{"compound": "Rh2Ta", "space_group": "No. 194", "method": "r2SCAN", "near-Fermi-level density of states (DOS, window half-width ≈ 0.2 eV) [states/eV per atom]": 0.827}
{"compound": "AlTaTiC", "space_group": "No. 186", "method": "HSE06", "near-Fermi-level density of states (DOS, window half-width ≈ 0.2 eV) [states/eV per atom]": 0.275}
{"compound": "ZnCuIrSr", "space_group": "No. 160", "system": "-1% uniaxial strain along [1-100]", "method": "HSE06", "near-Fermi-level density of states (DOS, window half-width ≈ 0.2 eV) [states/eV per atom]": 0.344, "average electron speed at the Fermi level [10⁵ m/s]": 6.118, "strain energy per atom [meV atom⁻¹]": 0.879, "uniaxial stress σ (positive in tension) [GPa]": -1.243}
{"compound": "MnNiPtAl", "space_group": "F-43m", "method": "HSE06", "remark": "doubtful: the run may have ended in a false, metastable or unconverged electronic or spin state", "near-Fermi-level density of states (DOS, window half-width ≈ 0.2 eV) [states/eV per atom]": 0.404, "spin polarization around the Fermi energy [%]": -42.64, "highest spin moment of any atom [μ_B]": 4.263}